Calculated properties

r²SCAN molecular dynamics predicts that one impact of a neutral 25 eV Ar atom on adsorbate-free buckled-dimer Si(100)-p(2×2) surface (at 55° polar incidence onto a 0 K slab, trajectory passing 0.80 Å from Si at the top and 1.31 Å from Si 1.4 Å lower, depths measured from the host's highest atom, positive downward, negative above) (remark: one trajectory, not a mean) has a distance from the projectile to the nearest atom at 43.6 fs of 2.74 Å, a distance from the projectile to the nearest atom at 72.8 fs of 2.42 Å, a distance from the projectile to the nearest atom at 102.1 fs of 3.20 Å, a distance from the projectile to the nearest atom at 131 fs of 2.98 Å and a distance from the projectile to the nearest atom at 160.1 fs of 3.90 Å.